| Formula | Space group | Method | E$_{f}$ [eV atom⁻¹] |
|---|---|---|---|
| Ti$_{2}$RuRh$_{9}$ | P4/mmm | r²SCAN | -0.44 |